crystal	case	theory	remark	change in adsorption energy from the clean surface (positive if weaker) [eV]
NH3 adsorbed on Mo(110) precovered with 2.3 (Cp) per nm²	1.75 nm² cell	optB88-vdW//rev-vdW-DF2	the same calculation in rev-vdW-DF2 missed its lab check on clean surfaces; the clean surface's cell may differ in width	0.23
O2* on O-precovered Rh(111), 11.9 O nm⁻²	supercell area of 1.01 nm²	rev-vdW-DF2	this method missed its lab check on clean surfaces; an adsorbed state may be short-lived	1.37
SiH(CH3)3 on CH3/Ir(111) at a precoverage of 7.8 CH3/nm²	supercell area of 1.03 nm²	optB88-vdW//rev-vdW-DF2	the same calculation in rev-vdW-DF2 missed its lab check on clean surfaces; it may split as it lands	0.11
Ru(cyclo[CH2CHCHCHCHCH]) adsorbed on Ru(0001) precovered with 9.8 O per nm²	1.02 nm² cell	optB88-vdW//rev-vdW-DF2	the same calculation in rev-vdW-DF2 missed its lab check on clean surfaces; it binds differently on the clean surface	0.26
C6H6 on Si-precovered (18.4 nm⁻²), Si-terminated C54-TiSi2(111)	supercell area of 1.36 nm²	optB88-vdW//rev-vdW-DF2	the same calculation in rev-vdW-DF2 missed its lab check on clean surfaces; the surface itself rearranges; the layer rearranges into a lower form than its reference; an adsorbed state may be short-lived; the layer is metastable; it binds differently on the clean surface	-0.17
Ni(CO)4 adsorbed on Al/Ni-terminated NiAl(110) precovered with 12.8 Al per nm²	0.94 nm² cell	optB88-vdW//rev-vdW-DF2	the same calculation in rev-vdW-DF2 missed its lab check on clean surfaces; the surface itself rearranges; an adsorbed state may be short-lived; it binds differently on the clean surface	-0.37